zinc-blende ZnS (space group #216), chromium dopant on a zinc site (Cr_Zn) by r²SCAN → Cr local moment for q = 0 (PAW sphere) 3.30 μB, Cr local moment for q = -1 (PAW sphere) 3.66 μB